First-principles data

| compound | symmetry | system | method | remark | result |
|---|---|---|---|---|---|
| hexagonal wurtzite AlN containing boron on 16.7% of cation sites, arranged as whole columns along [0001] | - | no external stress, supercell composition Al₄₀B₈N₄₈ | r2SCAN+rVV10 | - | ε11^S (static, ⊥ c) 8.43; c-axis static dielectric constant, strain-clamped 9.72 |
| amorphous HfO₂/amorphous InGaZnO₄ heterostructure | - | O atom (bonded to 1 H at 0.97 Å, 1 Zn at 2.03 Å and 2 In at 2.12 to 2.33 Å; bonded to the added H; 5.4 Å into the amorphous InGaZnO4 from the interface) at Al on Ga's site with added H (charge +1; 6.1 Å into the amorphous InGaZnO4 from the interface) in a stack | PBEsol ΔSCF on HSE06 geometries | atoms' shifts narrowly missed their lab check; one small model of the interface | O 1s core-level shift (CLS) referenced to the same atom in the defect-free cell 2.37 eV; O 1s initial-state shift referenced to the same atom without the defect 1.63 eV; O 1s chemical shift due to final-state effects, relative to the same atom in the defect-free system 0.74 eV |
| monoclinic HfO2 | P21/c | W on Hf's site next to a vacancy of Hf, charge -2, atom: O with 1 W at 1.77 Å and 1 Hf at 2.13 Å, 1.8 Å from the defect | PBEsol ΔSCF on r2SCAN geometries | such values missed their lab check | O 1s core-level shift relative to the same site in the perfect crystal 0.36 eV; O 1s core-level binding energy shift relative to the average over O sites in the perfect crystal 0.12 eV |
| Ru | P6₃/mmc | interstitial O-O pair, 2.48 Å pair in a 96-site cell, 4 Ru in the first shell of each O, 1 host atom common to both | PBEsol on rescaled r2SCAN geometries | not checked against measurements; the interaction reaches far, so further shells and periodic images may matter | pair binding energy (positive when binding is favorable) 0.039 eV |